Calculated properties

Q: What does r²SCAN+rVV10 give for C₁₀H₁₄O₅ [Cc, monoclinic]?
A: The computed lowest direct bandgap is 4.17 eV.

Task: estimate the r²SCAN + SOC result for KAg₂Zn₂Cl₇ [R32, rhombohedral].
Answer: spin splitting of the valence band 0.00 meV and spin-orbit-induced spin splitting in the conduction band 0.00 meV

Q: What does r²SCAN give for Ti₅Co₆Ni [Immm, orthorhombic]?
A: The stiffness matrix element C44 is 103 GPa, the stiffness matrix element C55 is 65.5 GPa and the stiffness matrix element C66 is 101 GPa.

Q: What does r²SCAN give for Sc₂Mg₂AuHgZn₂ [P4̄m2, tetragonal]?
A: The hyperbolic spectral bandwidth Δ(ħω) is 0.00 eV and the average imaginary part of the interband relative permittivity (800–2500 nm) is 37.

Task: estimate the r²SCAN result for ZnBe₃Se₄ [P4̄3m, cubic].
Answer: energy separation ΔE to the next valence band 0.00 eV

Task: estimate the r²SCAN result for NaGeOsO5 [C2/c].
Answer: VB1–VB2 splitting in the spin channel of the VBM 0.00 eV

Task: estimate the r²SCAN result for CaMn₂AsN [Cmcm, orthorhombic].
Answer: computed volume deformation potential of the minimum direct band gap 4.39 eV, relative change in magnetic moment per unit volumetric strain, (dM/M)/(dV/V) 0.75 and bulk modulus −V(∂P/∂V) 72.6 GPa

Q: What does r²SCAN+rVV10 give for Ag₄IBr₃ [I4̄2m, tetragonal]?
A: The ΔE_f is -0.3 eV atom⁻¹.